DFT results

r²SCAN predicts that Ti2MnFe (P4/mmm) (remark: doubtful) has a density of states within about 0.2 eV of the Fermi level of 0.576 states/eV per atom, a mean Fermi velocity of 3.800 10⁵ m/s, a spin polarisation near the Fermi level of -59.76 % and a largest spin moment on one atom of 1.478 μB.

GGA-PBEsol gives C1 N1 Ta1 V1 (R3m) a formation energy of -0.9 eV/atom.

DFT-LDA predicts that GeF2 (germanium difluoride) (Fm-3m) has a calculated smallest direct gap of 4.066 eV.

PBE0 gives ordered GaTe0.25Se0.25S0.5 (P3m1) a calculated smallest direct gap of 1.842 eV.

DFT-LDA gives an isolated sheet of ordered Hf0.5Zr0.5Se5 a work function of 5.2 eV.

GGA-PBEsol gives ordered In0.75Ga0.25As0.5Sb0.5 (Cm) (+1.2% equibiaxial strain in (010)) a volume of 30 Å³/atom.

PET-MAD-S 1.6 (machine-learned potential) gives Hg1 Pb2 Sn1 Te4 (P4/mmm) a formation energy of -0.3 eV/atom.

CHGNet 0.3.0 (machine-learned potential) gives ordered Ge0.2Si0.8 (R3m) (-2.25% [11-20] uniaxial strain) an energy relative to the unstrained cell of 2.377 meV/atom and a uniaxial stress, positive in tension of -1.550 GPa.

PBE+U gives Gd1 Re4 Si2 (P42/mnm) a lattice constant a of 7.422 Å and a lattice constant c of 4.141 Å.

PET-MAD-S 1.6 (machine-learned potential) gives CSi3 (R3m) a lowest optical phonon at the zone centre (negative if imaginary) of 164.3 cm⁻¹.

GW (G0W0 from PBEsol) gives 4H-silicon carbide (P63mc) ((0001)-plane biaxial strain: +2.25%, cell clamped out of plane) a calculated band gap of 3.0 eV. Measurements on unstrained SiC (4H, P63mc) find a band gap of 3.23 eV (approximate).

GGA-PBEsol predicts that NiO (nickel oxide) (R-3m) (+3% [11-20] uniaxial strain) has a largest spin moment on one atom of 1.269 μB, an energy relative to the unstrained cell of 4.228 meV/atom and a uniaxial stress, positive in tension of 5.286 GPa. When unstrained NiO (NaCl type, rhombohedrally distorted, R-3m) is measured, the ordered moment is 1.8 μB (for Ni).

GGA-PBE predicts that ordered Ga0.5Al0.5P0.75As0.25 (Amm2) (+2.4% [010] uniaxial strain) has an energy relative to the unstrained cell of 4.446 meV/atom and a uniaxial stress, positive in tension of 2.782 GPa.

PBE+D3(BJ) predicts that Cl1 I1 Ni1 (R3m) (under an applied pressure of 2 GPa) has a magnetic moment of 0.7 μB/atom.

LAK gives Ge1 S2 Sb2 Te2 (R3m) (remark: doubtful: the gap is so narrow that the bands may be inverted) a hole mass (harmonic mean over directions) of 0.200 m_e.

PET-OMAD-S+D3(BJ) (machine-learned potential) predicts that Al2 In1 N4 Y1 (R3m) (remark: without LO-TO splitting) has a highest zone-center phonon of 704 cm-1.

SevenNet-l3i5 (machine-learned potential) predicts that Al6 C10 Hf3 Ta3 (P-3m1) has a lowest optical phonon at the zone centre (negative if imaginary) of 32.29 cm⁻¹.

GGA-PBE predicts that Mo1 Ru1 (R-3m) has a lattice constant a of 2.758 Å, a lattice constant c of 13.51 Å, a density of 11.03 g/cm³ and a mean distance to the nearest neighbour of 2.758 Å.

GGA-PBEsol gives ordered Zr0.5Ti0.5N (R-3m) (+2% equibiaxial strain in (0001)) a density of states within about 0.2 eV of the Fermi level of 0.402 states/eV per atom, an energy relative to the unstrained cell of 11.77 meV/atom and a mean in-plane stress, positive in tension of 8.965 GPa.

r²SCAN predicts that Ba2 O6 Ru1 V1 (P4/mmm) (+3.6% shear deformation between [100] and [001]) has a density of states within about 0.2 eV of the Fermi level of 0.242 states/eV per atom and a largest spin moment on one atom of 1.069 μB.

EAM (force field) gives CsCl-type FeCo a longitudinal speed of sound in a polycrystal of 5.772 km/s, a transverse speed of sound in a polycrystal of 2.857 km/s and an elastic Debye temperature of 424.5 K.

PET-OMAD-S (machine-learned potential) gives InGaBAs3 (P3m1) a formation energy of 0.1 eV/atom.

MS2 gives Al10 Nb1 Ti2 W3 (P4mm) a calculated band gap of 0.0 eV.

PET-MAD-S 1.6 (machine-learned potential) gives Ru1 Si2 (Fm-3m) (with the lattice vectors of CoSi2) (remark: without LO-TO splitting) a highest zone-center phonon of 402 cm-1.

GGA-PBEsol gives Co1 Ru1 Si2 (P21) (-4.5% equibiaxial strain in (001)) a volume of 11 Å³/atom.

MACE-MPA-0 (machine-learned potential) gives ZrMn2 Laves phase a volume of 15 Å³/atom.

MACE-MPA-0+D3(BJ) (machine-learned potential) predicts that BaCaTi2O6 (P4mm) has a lowest optical phonon at the zone centre (negative if imaginary) of 66.22 cm⁻¹.

MS2 gives VPt2Se4Te2 (P-3m1) (at 6 GPa) a density of states within about 0.2 eV of the Fermi level of 0.308 states/eV per atom, a spin polarisation near the Fermi level of 44.74 % and a largest spin moment on one atom of 1.748 μB.

GGA-PBEsol predicts that ordered Sc0.8In0.2N (R-3m) (-3% equibiaxial strain in (0001)) has a lattice constant a of 3.097 Å, a lattice constant c of 39.37 Å, a density of 5.555 g/cm³, a mean distance to the nearest neighbour of 2.207 Å, a shortest distance from In to its first shell of neighbours of 2.267 Å and a longest distance from In to its first shell of neighbours of 2.267 Å.

SevenNet-l3i5 (machine-learned potential) predicts that ordered LiTa0.5Nb0.5O3 (R-3) has a volume of 11 Å³/atom.

GGA-PBE gives Li3CuB4C4 (P2/m) a volume of 8 Å³/atom.

GFN1-xTB (tight binding) predicts that As2 Ga3 P1 (P3m1) (under an applied pressure of 6 GPa) has a volume of 22 Å³/atom.